DFT results

Crystal; Case; Method; Remark; Result
AlMe2(OiPr) adsorbed on a free monolayer of MoS2; molecular adsorption, coverage 0.72 nm⁻²; r2SCAN+rVV10; "not checked against measurements; counts from the monomer, though the vapour can be largely dimers"; energy of adsorption, negative when adsorption is favorable -0.68 eV
MgCp2 adsorbed on 4H-SiC(0001), with one OH on each top Si atom; molecular adsorption, coverage 1.02 nm⁻²; ωB97M-V//r2SCAN+rVV10; "not checked against measurements; an idealized termination"; energy of adsorption, negative when adsorption is favorable -0.56 eV
HCl* on Si-terminated TiSi₂(021) (C49 phase, cell with a < c < b); -; RPBE//rev-vdW-DF2; the same calculation in rev-vdW-DF2 missed its lab check; E_ad (negative = bound) -0.01 eV
SnF₄ adsorbed on hydroxylated α-cristobalite SiO₂(101) with 4.9 single Si–OH groups per nm²; molecular adsorption, coverage 0.61 nm⁻²; HSE06-D3//r2SCAN+rVV10; the same calculation in r2SCAN+rVV10 missed its lab check; energy of adsorption, negative when adsorption is favorable -1.56 eV
Al(CH3)3 on H-capped Si(111) (one H per top Si); molecular adsorption, coverage 0.87 nm⁻²; r2SCAN+rVV10; "not checked against measurements; counts from the monomer, though the vapour can be largely dimers"; energy of adsorption, negative when adsorption is favorable -0.40 eV
Al(N(CH₃)₂)F₂ adsorbed at the Al/Ni-terminated (110) face of NiAl; -; rev-vdW-DF2; this method missed its lab check; "E_ad (negative = bound) -2.29 eV; formation energy with Al(s), CH₄(g), NH₃(g), HF(g) and H₂(g) as reference species -3.28 eV"
HCl adsorbed on the hydrogen-terminated Si₀.₅Ge₀.₅(100) surface with a (2×1) dimer reconstruction and a single H on each dimer atom; molecular adsorption, coverage 0.82 nm⁻²; ωB97M-V//r2SCAN+rVV10; "not checked against measurements; one random arrangement of the alloy"; energy of adsorption, negative when adsorption is favorable -0.22 eV
2-dimethylaminoethanol adsorbed on hydroxylated α-Al2O3(0001), with 15.3 bridging OH per nm²; molecular adsorption, coverage 0.73 nm⁻²; HSE06-D3//r2SCAN+rVV10; not checked against measurements; energy of adsorption, negative when adsorption is favorable -1.06 eV
AlF₃ on the Al/Rh-terminated (110) surface of RhAl; -; RPBE//rev-vdW-DF2; the same calculation in rev-vdW-DF2 missed its lab check; "E_ad (negative = bound) -1.35 eV; E_form (ref. Al(s), HF(g), H₂(g)) -4.86 eV"
Ta(NtBu)(NEt2)3 adsorbed on hydroxylated bixbyite Y2O3(111), with 3.1 bridging OH per nm²; molecular adsorption, coverage 0.52 nm⁻²; RPBE-D3//r2SCAN+rVV10; not checked against measurements; energy of adsorption, negative when adsorption is favorable -1.48 eV
SiH3OC(CF3)(CHC(CF3)(O)) adsorbed on Cu(111); -; r2SCAN+rVV10//rev-vdW-DF2; the same calculation in rev-vdW-DF2 missed its lab check; "E_ad (negative = bound) -1.49 eV; formation energy referenced to gas-phase H₂O, CH₄, SiH₄, HF and H₂ 8.81 eV"
AlMe2(OiPr) adsorbed on bare Mo(110); molecular adsorption, coverage 0.89 nm⁻²; vdW-DF2; "the same calculation in r2SCAN+rVV10 missed its lab check; counts from the monomer, though the vapour can be largely dimers; at best metastable, as a reacted form is lower in r2SCAN+rVV10"; energy of adsorption, negative when adsorption is favorable -1.55 eV
CH3NCCH2 adsorbed on Sc/Si-terminated ScSi(010) (axes c < a < b); -; r2SCAN+rVV10//rev-vdW-DF2; the same calculation in rev-vdW-DF2 missed its lab check; "E_ad (negative = bound) -2.92 eV; energy of formation from CH₄(g), NH₃(g) and H₂(g) 2.78 eV"
SiI₂/t-WSi₂(112) (Si-terminated); -; rev-vdW-DF2; "this method missed its lab check; a pose with a barely broken bond is lower; some starts fell apart, so it may be short-lived"; "E_ad (negative = bound) -2.47 eV; energy of formation from HI(g), SiH₄(g) and H₂(g) -2.56 eV"
GaMe3 adsorbed on Ru(0001), with a full layer of H in fcc hollows; molecular adsorption, coverage 0.99 nm⁻²; rev-vdW-DF2; not checked against measurements; energy of adsorption, negative when adsorption is favorable -0.48 eV
SiH(NMe2)3 adsorbed on TiN(111), with a full layer of O in the places of the next N; molecular adsorption, coverage 1.08 nm⁻²; rev-vdW-DF2; "not checked against measurements; an idealized termination; at best metastable, as a reacted form is lower in r2SCAN+rVV10; a bond of the surface opens"; energy of adsorption, negative when adsorption is favorable -1.28 eV